Computed values

Q: What does HSE06 give for Fe on W's site beside a vacancy of Se in free-standing monolayer 2H-WSe2 (remark: not checked against measurements)?
A: The binding energy (positive if they attract) (between neutral defects) is 0.89 eV.